Benchmark for NbCrSi (P-62m)

Lattice constant a
- lab: 6.598 Å (Fe2P type, X-ray diffraction)
- lab: 6.597 Å (Fe2P type)
- calculated, DFT (PBE): 6.638 Å
- calculated, DFT (PBEsol): 6.584 Å

Density
- lab: 6.6 g/cm³ (Fe2P type, direct density measurement)
- calculated, DFT (PBE): 6.807 g/cm³
- calculated, DFT (r2SCAN): 6.53 g/cm³
- calculated, DFT (PBEsol): 7 g/cm³

Lattice constant c
- lab: 3.354 Å (Fe2P type)
- lab: 3.359 Å (Fe2P type, X-ray diffraction)
- calculated, DFT (PBE): 3.314 Å
- calculated, DFT (PBEsol): 3.278 Å